DFT results

MACE-MPA-0 (machine-learned potential) gives scheelite-type KTcO4 (space group I41/a) (at 6 GPa) (remark: without LO-TO splitting) a highest zone-center phonon frequency of 927 cm-1.